First-principles data

Task: estimate the DFT-PBE result for ZnTe (remark: doubtful).
Answer: mean clamped-ion dielectric constant 9.125 and directionally averaged long-wavelength refractive index 3.021
When it is measured, the electronic permittivity is 7.28 (300 K) and the refractive index is 3.1 (300 K, near band gap, long-wavelength side).

Task: estimate the DFT (LDA) result for PbSiGe$_2$ (space group Pmm2) (shear strain of +2.25% between the [100] and [001] directions).
Answer: DOS within ~0.2 eV of E$_F$ 0.046 states/eV per atom, elastic strain energy 1.925 meV atom⁻¹ and shear stress τ 1.113 GPa

Task: estimate the DFT-PBE result for W$_3$MoGe$_3$Si$_5$ (space group Cm) ([001] axis strained uniaxially by +1.6%).
Answer: DOS within ~0.4 eV of E$_F$ 0.182 states/eV per atom, elastic strain energy 4.308 meV atom⁻¹ and uniaxial stress (tension positive) 6.024 GPa

Q: What does DFT-PBEsol give for NaLaMn$_2$O$_6$ (space group P4/mmm) (uniaxial strain ∥ [110]: +1.6%, transverse dimensions constant) (remark: not the ground state)?
A: The net magnetization is 0.60 Bohr magnetons per atom.

Task: estimate the RPBE result for Rb$_4$CuSbBr$_3$ (space group P$\bar{6}$m2).
Answer: heat of formation -1.20 eV/atom

Q: What does DFT-PBEsol give for Ge$_3$N$_4$ (space group P31c)?
A: The a is 8.224 angstrom, the unit-cell edge length c is 5.947 angstrom, the ρ is 5.223 g/cc, the average nearest-neighbour interatomic distance is 1.834 angstrom, the minimum first-shell distance around N is 1.827 angstrom and the first-shell N bond distance (max.) is 1.851 angstrom.
When Ge3N4 (P31c) is measured, a = 8.196, c = 5.93 Å (α) and the density is 5.25 g/cm³ (α).

Q: What does PET-MAD-S 1.6 (machine-learned potential) give for Li$_4$AsH (space group I4$_1$/a)?
A: The bulk modulus K is 27 GPa.

Q: What does MACE-MPA-0 (machine-learned potential) give for CoAgCu$_2$ (space group P6/mmm)?
A: The softest optical mode frequency at q = 0 (negative if unstable) is -71.09 1/cm.